First-principles data

Calculations on Nb<sub>4</sub>Li<sub>3</sub>NaO<sub>12</sub> [R3] with PBE (remark: doubtful: it includes the strain energy of another functional's geometry) yield an energy of mixing ΔE<sub>mix</sub> (reference states: LiNbO<sub>3</sub> and NaNbO<sub>3</sub>, both in space group R3c) of 11.41 meV atom⁻¹.